First-principles data

dielectric-dependent range-separated hybrid r2SCAN run on lone Cl adatom on free-standing phosphorene-like (puckered) monolayer SnSe (remark: one charge is never the lowest in HSE06 (negative U); such values missed their lab check) finished: (+1/0) donor level above the valence band = 0.71 eV, (+1/0) donor level below the conduction band = 1.48 eV, (+1/0) transition level referenced to vacuum = -4.38 eV, (0/−1) acceptor level above the valence band = 0.70 eV, (0/−1) acceptor level below the conduction band = 1.49 eV, (0/-1) transition level referenced to vacuum = -4.38 eV
r2SCAN + Kubo-Greenwood on PBEsol geometries run on cubic Cu (Fm-3m, #225), randomly distributed N interstitials, 2.9 per 100 lattice sites, atoms at rest, averaged over directions (remark: not checked against measurements) finished: ρ_res = 26.5 uOhm cm, specific residual resistivity of the defects ρ0/c = 9.2 μΩ cm per % of sites
HSE06-D3(BJ)//r2SCAN+rVV10 run on clean Si(001)-(2×1) with a subsurface As atom under the reaction site, reaction Si2H6(g) → Si2H5* + H* (dissociative adsorption) at the two atoms of one dimer (bare Si and bare Si), 2.36 nm² cell (remark: r2SCAN+rVV10 missed its lab check on barriers; a lower path may exist; its electronic state is in doubt) finished: activation energy from the adsorbed state = 0.53 eV, transition-state energy relative to the separated reactants = -0.23 eV, reverse barrier = 2.26 eV, maximum uphill energy along the reaction pathway, from any state to any later one = 0.53 eV
PBEsol on HSE06 geometries run on monoclinic ZrO2, lanthanum incorporated on the zirconium sublattice, charge 0, spin 1/2, about C1 symmetry, nucleus: Zr with 7 O at 2.01 to 2.34 Å, 2.12 Å from the atom with the most spin (remark: a lower, rearranged state exists; the isotropic part lacks core polarization) finished: Zr-91 spin-dipolar hyperfine constant A_dip (A∥ = A_iso + 2A_dip) = -1.39 MHz
PBE0-D3(BJ) on r2SCAN+rVV10 geometries run on organosilicate glass (SiCOH) with one methyl group to three Si (modelled as Si30C10O55H30), reaction Si-O + HF → Si-F + H-O of one molecule with one Si-O bond, lowest found in a search over such bonds (remark: the same calculation in r2SCAN+rVV10 missed its lab check on reaction energies; the glass is a bond-switching model) finished: reaction energy relative to the gas-phase molecule and the pristine glass (negative = exothermic) = -0.91 eV
r2SCAN+rVV10 on rescaled rev-vdW-DF2 geometries run on one Ni atom filling a single Sc vacancy 2.6 Å beneath the Al/Sc-terminated (111) facet of Al3Sc (remark: the same calculation in rev-vdW-DF2 missed its lab check on pure metals) finished: energy of substituting an atom from ferromagnetic solid nickel for scandium, with the removed atom going to solid scandium = 1.74 eV, segregation energy ΔE_seg referenced to a like site 4.9 Å beneath the surface (negative values favour this site) = -0.46 eV
rev-vdW-DF2 run on the reaction cyclo[CH(SiH3)CHCHCHCH]* → (Cp)* + SiH3* on Si-terminated tetragonal MoSi2(112) (remark: not checked against measurements; the surface itself rearranges) finished: reaction energy for separately adsorbed reactants and products = -0.11 eV
HSE06 on r2SCAN+rVV10 geometries run on antipolar orthorhombic (Pbca) ZrO2 doped with 6.25 cat.% Y, charge-compensated by oxygen vacancies on 1.56% of the O sites, clamped to the polar phase's (111) plane at +2% biaxial strain, in its own lowest orientation, one quasi-random Zr30Y2O63 cell (remark: not checked against measurements) finished: energy difference from the polar Pca2_1 film, E − E_film(Pca2_1) = 3.8 meV per formula unit